First-principles data

We ran r2SCAN on LaRh<sub>4</sub>In (space group F-43m) and found that its field gradient Vzz (La) is 0.00 ×10²¹ V/m², its field gradient Vzz (Rh) is -1.10 ×10²¹ V/m², its field gradient's asymmetry (Rh) is 0.00 and its field gradient Vzz (In) is 0.00 ×10²¹ V/m².